Calculated properties

Y3Ni2Si4 in C2/m, no. 12 by r²SCAN -> maximum ρλ over the transport axes 38.8 ×10⁻¹⁶ Ω m²
BaN4 in P-1, no. 2 by r²SCAN -> maximum ρλ over the transport axes 46.9 ×10⁻¹⁶ Ω m²
Ba4AgO in Cmcm by r²SCAN -> maximum ρλ over the transport axes 57.4 ×10⁻¹⁶ Ω m², degree of transport spin polarisation -13 %
HgPtO2 in R-3m, no. 166 by r²SCAN -> maximum ρλ over the transport axes 59.8 ×10⁻¹⁶ Ω m²
URh6In in P4/mmm, no. 123 by r²SCAN -> maximum ρλ over the transport axes 11.7 ×10⁻¹⁶ Ω m²
Ag4Zn in Immm by r²SCAN -> maximum ρλ over the transport axes 9.68 ×10⁻¹⁶ Ω m²
Ba2CaPd4Sn3 in P-4m2, no. 115 by r²SCAN -> maximum ρλ over the transport axes 39.0 ×10⁻¹⁶ Ω m²
V2Au in C2/m, no. 12 by r²SCAN -> maximum ρλ over the transport axes 23.1 ×10⁻¹⁶ Ω m²
YCo5P2 in Immm, no. 71 by r²SCAN -> maximum ρλ over the transport axes 22.1 ×10⁻¹⁶ Ω m²
Ag2SnSbSe4 in I4/mmm, no. 139 by r²SCAN+rVV10 -> maximum ρλ over the transport axes 20.9 ×10⁻¹⁶ Ω m²
MnFeP2 in Pmc21, no. 26 by r²SCAN -> maximum ρλ over the transport axes 57.0 ×10⁻¹⁶ Ω m²
La7Ir5In6Ge3 in P-6, no. 174 by r²SCAN -> maximum ρλ over the transport axes 55.4 ×10⁻¹⁶ Ω m²
Sb2AsSe in Cm, no. 8 by r²SCAN+rVV10 -> maximum ρλ over the transport axes 22.0 ×10⁻¹⁶ Ω m²
TiW in Pbcm, no. 57 by r²SCAN -> maximum ρλ over the transport axes 14.9 ×10⁻¹⁶ Ω m²
Mg2Pd6P in Immm, no. 71 by r²SCAN -> maximum ρλ over the transport axes 20.7 ×10⁻¹⁶ Ω m²
Y4Bi2PSe in P2/m, no. 10 by r²SCAN+rVV10 -> maximum ρλ over the transport axes 30.6 ×10⁻¹⁶ Ω m²